Computed values

DFT (r2SCAN) run on (102) Ga9Ru5Sm2 surface in I4/mmm finished: work function Φ = 4.35 eV